r²SCAN gives an interstitial iridium impurity in amorphous hydrogenated silicon-rich nitride (SiN:H, 13% H) (q = -1, ensemble mean over amorphous models, lowest-energy site in each) (remark: this method missed its lab check; the glass is a bond-switching model) a distance from Ir to its nearest neighbor of 1.91 Å.